Q: What does r²SCAN give for K2PdCl4 in P4/mmm (+3.6% biaxial strain in the (100) plane, other dimensions held)?
A: The energy relative to the unstrained structure is 6.549 meV per atom and the mean biaxial stress (tension positive) is 1.099 GPa.

Q: What does GGA-PBE give for FeCo9 in Amm2?
A: The electronic density of states near the Fermi level (within about 0.2 eV) is 0.936 states/eV per atom, the spin polarization ratio near the Fermi energy is -65.83 % and the maximum local spin moment is 2.503 μB.

Task: estimate the vdW-DF-cx result for Y2Al2BN5 in R3m (on the lattice of Sc2Al2BN5).
Answer: electron effective mass m* 0.27 m_e

Q: What does LDA give for Cd7SeSTe5 in Cm (on the lattice of Hg7SeSTe5)?
A: The electron effective mass m* is 0.05 m_e.

Q: What does LDA give for WC-type TaC?
A: The ΔE_f is -0.25 eV per atom.
As measured, TaC (Fm-3m) has a formation enthalpy of -34.1 kcal/mol (298.15 K).

Q: What does GGA-PBEsol give for full-Heusler MnCo2Sb?
A: The volume per atom is 13.1 Å³ per atom.

Task: estimate the PBE0@PBE result for KCa4AsO3 in P-6m2.
Answer: calculated direct gap E_g,dir 3.003 eV

Task: estimate the rev-vdW-DF2 result for Sb2CoAlO6 in Pmm2.
Answer: magnetic moment per atom 0.40 Bohr magnetons per atom